r2SCAN run on Cr2FeRhN (space group Pmm2) finished: number of electrons in occupied 2p states per N atom = 4.3, occupied N 2p band centre relative to EF = -6.22 eV
r2SCAN run on Y2MgGeO6 (space group R-3) finished: number of electrons in occupied 2p states per O atom = 5.1, occupied O 2p band centre relative to the VBM = -1.95 eV
r2SCAN run on CuNiRhS4 (space group Imma) finished: number of electrons in occupied 3d states per Cu atom = 9.6, occupied Cu 3d band centre relative to EF = -2.56 eV, number of electrons in occupied 3d states per Ni atom = 8.5, occupied Ni 3d band centre relative to EF = -3.00 eV, number of electrons in occupied 4d states per Rh atom = 7.8, occupied Rh 4d band centre relative to EF = -2.93 eV
r2SCAN+rVV10 run on leiteite ZnAs2O4 finished: number of electrons in occupied 3d states per Zn atom = 9.9, occupied Zn 3d band centre relative to the VBM = -4.49 eV, number of electrons in occupied 4s states per As atom = 1.4, occupied As 4s band centre relative to the VBM = -6.80 eV, number of electrons in occupied 4p states per As atom = 1.7, occupied As 4p band centre relative to the VBM = -3.77 eV
r2SCAN run on BaGe (space group Cmcm) finished: number of electrons in occupied 5p states per Ba atom = 6.0, occupied Ba 5p band centre relative to EF = -14.23 eV, number of electrons in occupied 4s states per Ge atom = 1.6, occupied Ge 4s band centre relative to EF = -8.16 eV, number of electrons in occupied 4p states per Ge atom = 3.5, occupied Ge 4p band centre relative to EF = -2.13 eV
r2SCAN run on Ca3Au7Sn4 (space group Imm2) finished: number of electrons in occupied 5d states per Au atom = 9.7, occupied Au 5d band centre relative to EF = -4.78 eV, number of electrons in occupied 5s states per Sn atom = 1.6, occupied Sn 5s band centre relative to EF = -7.71 eV, number of electrons in occupied 5p states per Sn atom = 3.2, occupied Sn 5p band centre relative to EF = -3.29 eV
r2SCAN run on Fe5Al2SiB2 (space group Pm) finished: number of electrons in occupied 2p states per B atom = 2.6, occupied B 2p band centre relative to EF = -4.69 eV
r2SCAN run on Pd2Au6Sn (space group P4_2/mnm) finished: number of electrons in occupied 5p states per Sn atom = 2.7, occupied Sn 5p band centre relative to EF = -4.51 eV
r2SCAN+rVV10 run on Ta4SiTe4 (space group Pbam) finished: number of electrons in occupied 5d states per Ta atom = 4.1, occupied Ta 5d band centre relative to EF = -2.52 eV, number of electrons in occupied 3p states per Si atom = 2.7, number of electrons in occupied 5s states per Te atom = 1.8, occupied Te 5s band centre relative to EF = -11.24 eV, number of electrons in occupied 5p states per Te atom = 4.3
r2SCAN+rVV10 run on C7H10FN3O3S (space group P-1) finished: number of electrons in occupied 2p states per C atom = 2.7, occupied C 2p band centre relative to the VBM = -4.84 eV, number of electrons in occupied 1s states per H atom = 0.6, occupied H 1s band centre relative to the VBM = -6.87 eV, number of electrons in occupied 2p states per O atom = 4.9, occupied O 2p band centre relative to the VBM = -3.28 eV
r2SCAN run on Li4RhF7 (space group F-43m) finished: number of electrons in occupied 4d states per Rh atom = 7.0, occupied Rh 4d band centre relative to the VBM = -1.67 eV, number of electrons in occupied 2p states per F atom = 5.7, occupied F 2p band centre relative to the VBM = -4.03 eV
r2SCAN run on Y6InSe3S2 (space group C2/m) finished: number of electrons in occupied 4d states per Y atom = 2.1, number of electrons in occupied 5s states per In atom = 1.2, occupied In 5s band centre relative to EF = -5.72 eV, number of electrons in occupied 5p states per In atom = 2.5, occupied In 5p band centre relative to EF = -1.40 eV, number of electrons in occupied 4p states per Se atom = 4.6